Q: What does PBEsol give for ScAuSn in Pnma?
A: The density of states within about 0.4 eV of the Fermi level is 0.632 states/eV per atom, the shear modulus (Hill average) is 29.06 GPa, the Young's modulus (Hill average) is 79.24 GPa, the energy relative to the P-62m structure is 7.34 meV/atom, the Poisson's ratio (Hill average) is 0.363 and the longitudinal speed of sound in a polycrystal is 3.720 km/s.

Q: What does PBEsol give for Ni₂Cu₄Al₉ in P3̄m1 (pressurized to 10 GPa)?
A: The density of states within about 0.4 eV of the Fermi level is 0.220 states/eV per atom.

Q: What does AM05 give for Zr₈NiPdGa₂ in P422?
A: The density of states within about 0.4 eV of the Fermi level is 1.225 states/eV per atom.

Task: estimate the vdW-DF-C09 result for Sn₄SeS₃Te₄ in Cm.
Answer: density of states within about 0.4 eV of the Fermi level 0.264 states/eV per atom

Task: estimate the optB86b-vdW result for Ta₃Nb₄Co₆ in R3̄m.
Answer: density of states within about 0.4 eV of the Fermi level 1.054 states/eV per atom

Q: What does HSE06+D3(BJ) give for C₁₀H₆Cl₂AgI₄N₂ in P1̄?
A: The density of states within about 0.4 eV of the Fermi level is 0.112 states/eV per atom.

Task: estimate the HSE06 result for ordered Ge₁.₂₅Si₁.₇₅C in Pm (pressurized to 20 GPa).
Answer: density of states within about 0.4 eV of the Fermi level 0.079 states/eV per atom

Task: estimate the r²SCAN result for Fe₅Co₂Ni in P4₂/mmc.
Answer: density of states within about 0.4 eV of the Fermi level 0.566 states/eV per atom, spin polarisation near the Fermi level -54.40 % and largest spin moment on one atom 2.935 μB